Calculated properties

When cubic MgIn<sub>3</sub> (space group Pm-3m) is calculated with r2SCAN (remark: without LO-TO splitting), the highest-frequency Γ mode without LO–TO splitting is 162 cm⁻¹. We ran PBEsol on tetragonal LiKSO<sub>4</sub> (space group I-4) (remark: without LO-TO splitting) and found that its highest-frequency Γ mode without LO–TO splitting is 1080 cm⁻¹.